Calculated properties

We ran r2SCAN+rVV10 on a surface Ru atom (bonded to 9 Ru, and to N of the adsorbate; 1.1 Å below the adsorbate-free surface's top heavy atom; one of 2 alike) beside intact adsorbed Zr(NMe2)4 on O(2×2)/Ru(0001) surface with hcp-site O at 1/4 ML coverage (adsorbate coverage of 0.99 per nm²) and found that its length of the shortest ruthenium–ruthenium bond is 2.65 Å, its maximum Ru–Ru bond length is 2.76 Å and its bond length between surface Ru and adsorbate N is 2.24 Å.